Calculated properties

DD-r2SCAN run on alpha-quartz SiO2 (space group No. 154), P incorporated on the Si sublattice (P_Si), charge-state-specific ground-state geometry (remark: not checked against measurements) finished: P_min (q = +1, E_F at VBM), lowest principal value of the elastic dipole tensor P_ij (P > 0 for expansion) = -4.3 eV, intermediate principal value of the elastic dipole tensor (positive = expansive) for charge state +1, Fermi level at the VBM = -2.1 eV, maximum eigenvalue of the elastic dipole tensor P_ij for q = +1 and E_F = E_VBM (positive = expansive) = -1.7 eV
DFT (r2SCAN) run on Cl at the Σ5 symmetric tilt grain boundary on the (310) plane with [001] tilt axis in fcc Cu, solute coverage of one atom per 0.81 nm² (remark: not checked against measurements) finished: surface binding energy of the solute relative to a substitutional site in bulk Cu, negative for binding, at the most stable site on either fracture surface = -4.24 eV
LAK on r2SCAN geometries run on low-density a-InGaZnO4 model with ρ = 5.53 g·cm⁻³, Ga atom (bonded to 5 O; 3.90 Å from the defect) at interstitial H (charge -1; as a hydroxyl; nearest metals In at 2.5 Å, In at 2.7 Å, Ga at 2.9 Å, In at 3.0 Å and Ga at 3.0 Å) (remark: such values missed their lab check; a learned potential made the glass; it may ionize in a larger cell; metals trap two of the electrons, and in HSE06 such forms are almost never as stable as charge +1) finished: ⁷¹Ga QCC (C_Q) = -11.7 MHz
RPBE//rev-vdW-DF2 run on N adatom on Rh(111) precovered with 7.0 Cl atoms per nm², 1.01 nm² of surface per periodic cell (remark: the same calculation in rev-vdW-DF2 missed its lab check on clean surfaces) finished: formation energy relative to NH3(g) and H2(g) = 1.80 eV, weakening of adsorption relative to the clean surface (positive if weaker) = 1.04 eV
DFT-PBEsol run on 2×1-reconstructed (100) face of silicon with one hydrogen atom chemisorbed on every dimer atom, band of the antisymmetric C-H stretch of CH2 bonded to two C (mixed with the antisymmetric C-H stretch of CH2 bonded to C and Si; one mode per cell) at the reacting site after the step Si-H* + Si(nPr)(OMe)3 → Si-Si(nPr)(OMe)2* + MeOH, cell covering 1.2 square nanometres (remark: not checked against measurements; the product may have lower forms) finished: I_IR per cell (E ⊥ surface) = 1.2 km/mol
r2SCAN-D4//ωB97X-D3(BJ) run on electron-impact ion-pair formation from gas-phase PH2(SH) giving PH(SH)⁺ and H⁻ (remark: not checked against measurements) finished: thermochemical onset at 0 K = 10.64 eV
PBEsol ΔSCF on r2SCAN geometries run on sandwich of non-crystalline HfO2 between TiN(001) slabs (oxygen content raised by 5.2 atoms per nm²), O atom (bonded to 2 Hf at 1.96 to 1.97 Å with an angle of 132°; 0.8 Å from the defect's centre; 2.8 Å into the amorphous HfO2 from the electrode's outer plane) at an O vacancy (2.1 Å into the amorphous HfO2 from the electrode's outer plane) in a stack (remark: atoms' shifts narrowly missed their lab check; one small model of the interface; the stack has a lower, rebuilt form; includes a wider rearrangement of the stack; atoms move off their sites) finished: change in the same atom's O 1s binding energy on introducing the defect = -0.76 eV, O 1s binding-energy shift excluding final-state screening, vs. the same atom with no defect = -0.56 eV, core-hole screening contribution to the O 1s shift with respect to the same atom in the absence of the defect = -0.20 eV
DFT (r2SCAN) run on MoSi2 (space group I4/mmm), free-standing 0.56 nm diameter [100] nanowire, 6 atoms per repeat, as Mo2Si4 (remark: this method missed its lab check on elements' work functions; partly reconstructed from the ideal cut; counted from a Fermi level inside its gap) finished: electron work function = 4.28 eV
rev-vdW-DF2 run on dissociation of adsorbed CHNH2 into adsorbed CNH2 and H on the Al/Rh-terminated RhAl(110) surface finished: carbon-hydrogen distance in the activated complex (bond being broken) = 1.45 Å, imaginary frequency of the transition state (magnitude, rigid slab) = 627 cm⁻¹, net adsorbate charge at the transition state from Bader analysis = -0.19 e, zero-point vibrational energy correction to the forward reaction barrier = -0.16 eV
RPBE + defect scattering theory run on NiSi (space group No. 62), Al incorporated on the Si sublattice (Al_Si) (remark: not checked against measurements) finished: Δρ_0,avg/c in the dilute limit = 1.75 μΩ cm per at.%
ωB97X-D3(BJ) run on gaseous Si(iBu)F2⁻, singlet, anion of: difluoro(isobutyl)silicon finished: Hirshfeld charge on Si = -0.07 e, Hirshfeld charge on the isobutyl ligand = -0.33 e, Hirshfeld charge on each F atom = -0.29 e
PBEsol (partly with r2SCAN force constants) + T-matrix and Boltzmann transport run on rutile SnO2, In incorporated on the Sn sublattice (In_Sn), q = -1, without phonon-carrier scattering, orientational average (remark: the same calculation in r2SCAN missed its lab check on dopants that give free carriers; the defect's scattering is probably a little low) finished: lattice thermal conductivity at room temperature for a defect concentration of 1 × 10¹⁷ cm⁻³ = 38.4 W/(m·K), lattice thermal conductivity κ_L (300 K, 1e18 defects/cm³) = 38.3 W/(m·K), lattice thermal conductivity at room temperature for a defect concentration of 1 × 10¹⁹ cm⁻³ = 38.1 W/(m·K), lattice thermal conductivity at room temperature for a defect concentration of 1 × 10²⁰ cm⁻³ = 36.1 W/(m·K), phononic thermal conductivity at room temperature with 1 × 10²¹ defects per cubic centimetre = 26.5 W/(m·K)